a C vacancy near the interface of SiO2 on 4H-SiC(11-20) (2.3 Å into the 4H-SiC from interface 1, at a site bonded to 4 Si, Fermi level at the VBM of 4H-SiC, against graphite) was studied in HISS (remark: one site in one model; involves a charge that breaks a bond of the interface's own; not checked against measurements), where its formation energy, charge state -1 equals 6.03 eV and its formation energy, charge state -2 equals 9.61 eV.
Within rev-vdW-DF2, cyclo[CH2CHCHCHCHCH] adsorbed on Ru/Si-terminated CsCl-type RuSi(110) precovered with 14.4 Si per nm² (slab area 0.97 × 10⁻¹⁴ cm² per cell) (remark: this method missed its lab check on clean surfaces) is found to have a ΔE$_{form}$ (ref. CH$_{4}$(g) and H$_{2}$(g)) of 5.56 eV and an E$_{ads}$ − E$_{ads}$(clean surface), positive if weaker of 0.16 eV.
Within optB88-vdW//rev-vdW-DF2, CHCHCCH(O)CH2CH2CC adsorbed on Rh(100) (remark: the same calculation in rev-vdW-DF2 missed its lab check) is found to have an E$_{form}$ (ref. CH$_{4}$(g), H$_{2}$O(g), H$_{2}$(g)) of 6.75 eV.
Ir(C2H4)2Cp adsorbed on Si-terminated IrSi(011) (axes b < a < c) was studied in RPBE//rev-vdW-DF2 (remark: the same calculation in rev-vdW-DF2 missed its lab check), where its formation energy (against Ir(C2H4)2Cp(g)) equals 0.26 eV.
COOH adsorbed on Ru(0001) precovered with 0.6 cymene per nm² (1.59 nm² cell, cymene: p-cymene) was studied in optB88-vdW//rev-vdW-DF2 (remark: the same calculation in rev-vdW-DF2 missed its lab check on clean surfaces), where its E$_{form}$ (ref. H$_{2}$O(g), CH$_{4}$(g), H$_{2}$(g)) equals 0.81 eV.
Hf_In near the a-HfO$_{2}$/a-In$_{2}$O$_{3}$ interface (1.6 Å into the amorphous In2O3 from interface 1, at a site bonded to 6 O, Fermi level at the VBM of amorphous In2O3, against hcp Hf and tetragonal In) was studied in r²SCAN (remark: one site in one model; not checked against measurements), where its formation energy, charge state +1 equals -7.44 eV.
Ni(C$_{2}$H$_{5}$)Cl(ads) on NiAl(100) with Al termination was studied in rev-vdW-DF2 (remark: this method missed its lab check), where its ΔE$_{form}$ (ref. Ni(s), CH$_{4}$(g), HCl(g), H$_{2}$(g)) equals -1.65 eV.
Co(CH$_{3}$CH(CH$_{3}$)NCHCNCH(CH$_{3}$)CH$_{3}$)/CoSi$_{2}$(110) (Co/Si-terminated) was studied in RPBE//rev-vdW-DF2 (remark: the same calculation in rev-vdW-DF2 missed its lab check), where its ΔE$_{form}$ (ref. Co(s), CH$_{4}$(g), NH$_{3}$(g), H$_{2}$(g)) equals 8.37 eV.